compound; space group; case; functional; result
ordered InP₀.₂As₀.₈; I4/mmm; (100) facet, 6.0 Å film; GGA-PBEsol; work function Φ 4.6 eV
Al₂Se₂S₃; C2/m; -; SevenNet-0+D3(BJ) (machine-learned potential); K0 27 GPa
ZrIn₂Al; I4/mmm; -; HSE03; D(E) averaged from about 0.4 eV below to about 0.4 eV above EF 0.296 states/eV per atom
NiCuAl₂; R3m; -; GGA-PBEsol; "D(E) averaged from about 0.2 eV below to about 0.2 eV above EF 0.453 states/eV per atom; average band velocity magnitude at EF 5.223 10⁵ m/s; arithmetic mean of the Voigt and Reuss shear moduli 54.01 GPa; Hill Young's modulus EH 141.7 GPa; elastic modulus C11 181.5 GPa; elastic modulus C12 96.66 GPa"